LDA gives monoclinic Ca₃Zn₂As₄ (calcium zinc arsenide) (C2/m) a V/N of 21 Å³ per atom.

rVV10 predicts that triclinic C₆H₁₂N₂S₄ (P-1) (at a pressure of 4 GPa) has a lowest zone-center optical phonon frequency (negative if imaginary) of 90.57 1/cm.

LDA predicts that monoclinic H₃LiO₂ (C2/m) ((001) plane strained biaxially by +1.5%) has an elastic strain energy of 0.614 meV per atom and an avg. in-plane stress (+ = tension) of 0.972 GPa.

EAM (force field) gives monoclinic Co-Pd-Ni compound Co₂Pd₃Ni₃ (Pm) a G_Hill of 51.86 GPa, a Hill Young's modulus E_H of 140.5 GPa, an isotropic Poisson ratio (VRH) of 0.355, a polycrystalline P-wave velocity of 4.786 km/s, a v_t (polycrystal) of 2.270 km/s and a Debye temperature (elastic) of 326.4 K.

GFN1-xTB (tight binding) predicts that rock-salt GaN (Fm-3m) ((110) plane strained biaxially by +1.5%) has an elastic strain energy of 3.297 meV per atom and an avg. in-plane stress (+ = tension) of 3.026 GPa.

r2SCAN predicts that orthorhombic La₄NbSSe₂ (Fmmm) has a V/N of 28 Å³ per atom.

GFN1-xTB (tight binding) gives tetragonal Pb₃CdSe₄ (lead cadmium selenide) (P4/mmm) ((100) plane strained biaxially by -2%) a V/N of 25 Å³ per atom.

LDA predicts that trigonal VTi₂Pt₂S₁₀ (vanadium titanium platinum sulfide) (P-3m1) has a total magnetic moment per atom of 0.1 Bohr magnetons per atom.

HSE06 predicts that In3AlNAs3 (P3m1) has a V/N of 24 Å³ per atom.

WC gives Ga4Sb4P5As3 (Pmm2) a V/N of 22 Å³ per atom.

PET-MAD-S 1.6 (machine-learned potential) gives cubic Cu-In-Sn compound CuInSn (F-43m) a lowest zone-center optical phonon frequency (negative if imaginary) of 116.0 1/cm.

RPA@r²SCAN predicts that NbPd2Al (P4/mmm) has an enthalpy of formation of -0.6 eV/atom.

PBEsol predicts that CdH2F4 (Fddd) has an enthalpy of formation of -1.9 eV/atom.

EV93 gives orthorhombic TaW₂B₄ (tantalum tungsten boride) (Immm) (applied [100]–[010] shear of +3.38%) a calculated energy gap of 0.0 eV.

HSE06 predicts that monoclinic Y-Ag-Al compound YAgAl (C2/m) has an enthalpy of formation of -0.5 eV/atom.

HSE06 gives orthorhombic Cu₂Ge₂SSe₃ (Cmmm) a DOS near E_F (about ±0.2 eV) of 0.385 states/eV per atom.